Experimentally, GaN (F-43m) has a band gap of 3.3 eV (cubic). We ran DD-r²SCANH on zinc-blende GaN and found that its theoretical largest spacing between adjacent energy levels near the Fermi level is 3.329 eV and its theoretical highest occupied to lowest unoccupied eigenvalue gap is 3.329 eV.
When triclinic NiTeO2 in P1 is calculated with r²SCAN50, the theoretical largest spacing between adjacent energy levels near the Fermi level is 3.742 eV, the theoretical highest occupied to lowest unoccupied eigenvalue gap is 3.742 eV and the maximum spin magnetic moment on a single atom is 1.762 μ_B.
When undoped SnO2 (rutile, P42/mnm) is measured, the band gap is 3.6 eV (direct, low temperature). When a substitutional lithium impurity at the tin site in cassiterite (SnO2) (1/8 substitution) is calculated with DD-r²SCANH (remark: doubtful), the theoretical largest spacing between adjacent energy levels near the Fermi level is 1.426 eV, the total spin moment m_s of the cell is 3 μ_B and the maximum spin magnetic moment on a single atom is 0.438 μ_B.
When trigonal Al5ScN6 in P3m1 is calculated with HSE, the theoretical largest spacing between adjacent energy levels near the Fermi level is 4.348 eV and the theoretical highest occupied to lowest unoccupied eigenvalue gap is 4.348 eV.
When a neutral interstitial lithium atom in orthorhombic BSF in Amm2 (24-atom host supercell) is calculated with DD-r²SCANH, the theoretical largest spacing between adjacent energy levels near the Fermi level is 3.585 eV and the theoretical highest occupied to lowest unoccupied eigenvalue gap is 0.000 eV.
When a neutral Cl vacancy (4-fold site) in Sr4OCl6 in P63mc (44-atom cell) is calculated with DD-r²SCANH, the theoretical largest spacing between adjacent energy levels near the Fermi level is 4.511 eV, the theoretical highest occupied to lowest unoccupied eigenvalue gap is 2.490 eV, the total spin moment m_s of the cell is 1 μ_B and the maximum spin magnetic moment on a single atom is 0.022 μ_B.
We ran HSE on a substitutional indium impurity at the strontium site in orthorhombic SrO2 in Cmcm (1/12 substitution) and found that its theoretical largest spacing between adjacent energy levels near the Fermi level is 1.448 eV, its theoretical highest occupied to lowest unoccupied eigenvalue gap is 1.448 eV, its total spin moment m_s of the cell is 1 μ_B and its maximum spin magnetic moment on a single atom is 0.323 μ_B.
We ran PBEsol0 on Na4BeAlSi4O12Cl in I-4 and found that its theoretical largest spacing between adjacent energy levels near the Fermi level is 7.152 eV and its theoretical highest occupied to lowest unoccupied eigenvalue gap is 7.152 eV.